First-principles data

oxygen vacancy near the a-Al2O3/β-Ga2O3(-201) interface, 3.1 Å into the β-Ga2O3 from interface 2, at a site bonded to 3 Ga / DFT (r2SCAN) (remark: one site in one model; a metastable level in HSE06; the same calculation in HSE06 missed its lab check) / transition level above valence band of β-Ga2O3 (+2/+1): 2.56 eV / transition level above valence band of β-Ga2O3 (+1/0): 2.21 eV